First-principles data

[G₀W₀@HSE06] K2PdI3Cl (space group Amm2, #38): lowest direct QP gap from one-shot GW starting from HSE06 = 3.03 eV, G0W0 offset of the lowest direct gap above the band gap (HSE06 starting point) = 0.05 eV
[r2SCAN+rVV10] ReTcTe4 (space group P-1, #2): exfoliation energy = 21.5 meV/Å²
[r2SCAN+rVV10] CdPbPo2 (space group P-42_1m, #113): magnetic moment = 0.00 Bohr magnetons per atom
[HSE06] LiInSn2 (space group P2_12_12_1, #19): calculated VBM–CBM gap = 0.65 eV
[r²SCAN] BaPb4WO8 (space group F-43m, #216): heat of formation = -1.87 eV atom⁻¹
[r2SCANh] Ba2HfSnO6 (space group Fm-3m, #225): average volume per atom = 14.2 A^3/atom
[PBE] ZrCuSiP (space group P4/nmm, #129), compare: mixture: band-gap energy calculated with the Perdew–Burke–Ernzerhof functional = 0.00 eV
[r²SCAN] Cr2TaWO8 (space group P2, #3): mass per unit volume = 7.76 g cm⁻³, cohesive energy = 6.35 eV atom⁻¹
[r²SCAN] NaTi2O4 (space group P1) (remark: the magnetic order is undecided): magnetic moment = 0.14 Bohr magnetons per atom
[PBEsol+U+V (U and V by linear response)] Fe3VO6 (space group Pna2_1, #33), element: Fe: maximum local magnetic moment (PBEsol+U+V) = 3.84 μB
[r2SCAN+U] CsV2P5O16 (space group Pc) (remark: the magnetic order is undecided): magnetic moment = 0.17 Bohr magnetons per atom
[r²SCAN] rubidium tetrachloropalladate (space group I4/mmm, #139): maximum on-site magnetic moment = 0.12 μB, volume magnetization μ0M = 0.01 T, magnitude of the spin polarization at the Fermi level = 11 %
[r2SCAN+rVV10] LaBeCl5 (space group P-1, #2): calculated Eg^dir = 4.45 eV
[PBEsol+DMFT at 600 K with a fixed double counting] LiVTe2 (space group C2/m, #12), double counting: fixed, kelvin: 600: smaller of the magnetic-ion shares of the valence and conduction band edge states in DMFT, taken as 0 when no gap exists or a wide band sets it = 0.0 %
[HSE06+D3] Na2LaBiS4 (space group C2, #5): calculated Eg^dir = 1.99 eV, mass per unit volume = 4.65 g cm⁻³
[r²SCAN] gallium ferrite (space group Pc, #7): calculated VBM–CBM gap = 1.48 eV; vs measured: FeGaO3 (Pna21): band gap = 2.7 eV (approximate value, photocatalyst sample)
[PBE] CrSO4·H2O (space group C2/c): heat of formation = -1.25 eV atom⁻¹
[r2SCAN+rVV10] β-Fe2O(PO4) (space group I4_1/amd, #141): mass per unit volume = 4.17 g cm⁻³, decomposition energy ΔEd (compound minus competing phases) = -37 meV/atom, cohesive energy = 5.49 eV atom⁻¹, density of states at the Fermi level = 0.10 per eV per atom; vs measured: Fe2O(PO4) (Pnma): density = 4.18 g/cm³ (single crystal, direct density measurement)
[r2SCAN+U] CsW2O6 (space group Imma): calculated VBM–CBM gap = 0.50 eV
[HSE06] Cs2ThBr6 (space group Fm-3m, #225): calculated VBM–CBM gap = 5.25 eV
[r²SCAN] Rb2CuTaSe4 (space group Fddd, #70): heat of formation = -1.13 eV atom⁻¹
[PBE] Lu2HfO5 (space group C2/c, #15): mass per unit volume = 9.09 g cm⁻³, decomposition energy ΔEd (compound minus competing phases) = 41 meV/atom, cohesive energy = 7.26 eV atom⁻¹
[r²SCAN] KSmPdO3 (space group C2/m, #12): mass per unit volume = 6.23 g cm⁻³, decomposition energy ΔEd (compound minus competing phases) = -5 meV/atom
[PBE] NaGdZnS3 (space group Cmcm, #63): maximum on-site magnetic moment = 6.87 μB, volume magnetization μ0M = 0.00 T, energy of the lowest non-ferromagnetic order relative to the ferromagnetic state = -4.8 meV per magnetic atom